compound	case	theory	remark	Hill-averaged bulk modulus [GPa]	shear modulus (Voigt–Reuss–Hill average) [GPa]
polar orthorhombic (Pca21) Hf0.5Zr0.5O2 with Ta on 6.25% of the cation sites and N on 3.12% of the anion sites	stress-free, one quasi-random Hf15Zr15Ta2O62N2 cell	r2SCAN+rVV10	not checked against measurements	222	116